DFT results

| Formula | Symmetry | Functional | Interband ε2 averaged over 800–2500 nm |
|---|---|---|---|
| Pd3HfSc2Ge3 | Amm2 | r²SCAN | 19 |
| Ti2NbGa3 | Cmmm | r²SCAN | 32 |
| Ni2NbSn | P63/mmc | r²SCAN | 22 |
| Zr5ZnAl4 | P4/mmm | r²SCAN | 28 |
| IrRhMg4Si2 | P-6m2 | r²SCAN | 12 |
| Ga12Pd6Sr | R-3m | r²SCAN | 53 |
| Pt4Pd4Nb | I4/mmm | r²SCAN | 50 |
| PrMo2Si2C | P4/mmm | r²SCAN | 30 |
| BaSi3 | P63/mmc | r²SCAN | 8.1 |
| Y4Cu3Bi8 | P-4m2 | r²SCAN+rVV10 | 25 |
| titanium diarsenide (TiAs2) | C2/m | r²SCAN | 37 |
| Pt2RuLa3 | P4/mmm | r²SCAN | 31 |